Compound, Space group, Case, Theory, Remark, Formation energy [eV per atom], experimental value
LiAg3Bi4Zr2O8Se4, C222, -, PBEsol, -, -1.49, -
Hf4Te3SeH4I4, R3m, -, vdW-DF, doubtful: it includes the strain energy of another functional's geometry, -0.87, -
ZrNbCN, P4mm, -, HSE06, -, -1.16, -
Cs2Na3Br5, C2/m, -, PET-OMat-S+D3(BJ) (machine-learned potential), -, -1.88, -
Y4NbN5, I4, -, PET-OMAD-S (machine-learned potential), doubtful, -1.74, -
V6CrMo4In, Imm2, -, SevenNet-l3i5 (machine-learned potential), -, -0.06, -
HfSc5Ru4Ni2, I4/mmm, -, HSE06, -, -0.77, -
CsKLiSb, P21/m, -, HSE06, -, -0.54, -
AgRh5Co6Al4, Cm, -, PBEsol, -, -0.32, -
Ta4Cr3C7, R3, -, HSE06, -, -0.38, -
Ti5Cr3N8, P4mm, -, MACE-MPA-0 (machine-learned potential), -, -1.27, -
PbNbF6, Fm-3m, -, optPBE-vdW, doubtful: it includes the strain energy of another functional's geometry, -2.86, -
Au3Ag8, C2/m, -, HSE06, doubtful: it includes the strain energy of another functional's geometry, -0.05, -
Zr3Pt3AlGa2, Amm2, -, PET-OMAD-S (machine-learned potential), -, -1.02, -
BaBe2ZnB2O6F2, P-3, -, SevenNet-0 (machine-learned potential), -, -2.74, -
Mo3Ge2Si4, I4/mmm, -, r2SCAN, -, -0.33, -
Ag2AlGaCl2Br6, P1, -, WC, doubtful: it includes the strain energy of another functional's geometry, -0.93, -
Zr5TeS3, Cm, -, r2SCAN, -, -1.33, -
Ca2MnI6, R-3, "two-dimensional (2D) nanosheet, layer count 1", rVV10, -, -1.48, -
MoBr4, C2/m, -, HSE06, doubtful: it includes the strain energy of another functional's geometry, -0.61, MoBr4 (phase not stated): formation enthalpy = -76.8 kcal/mol (298 K)
Bi6SeS5Te3, Cm, -, GAM, doubtful: it includes the strain energy of another functional's geometry, -0.12, -
La2Cu3Ga, Fmmm, -, HSE06, -, -0.32, -
Ta3NbMn2Ru6, I4mm, -, MS-PBEl, doubtful: it includes the strain energy of another functional's geometry, -0.34, -
Sr2SnS3, C2/c, -, r2SCAN, -, -1.76, -
ordered Hf0.5Ti1.5Ru, Amm2, -, MACE-MPA-0 (machine-learned potential), -, -0.49, -
Ba2La2SbAs, Cmcm, -, PET-OMat-S (machine-learned potential), -, -0.88, -
Ba8Cu3Au3Zn2, Fmm2, -, PBEsol, -, -0.28, -
IrBi2O6, Pc, -, r²SCAN+D3(BJ)-ATM, -, -1.07, -
α-Si3N4, P31c, -, SevenNet-0 (machine-learned potential), -, -1.15, formation enthalpy = -828.9 kJ/mol (α)
Sr2P, R-3m, -, vdW-DF, doubtful: it includes the strain energy of another functional's geometry, -0.96, -
Al4InAs2Sb3, Cm, -, vdW-DF2, doubtful: it includes the strain energy of another functional's geometry, -0.35, -
HfCoSi, P4/nmm, -, r²SCAN+rVV10, -, -0.80, -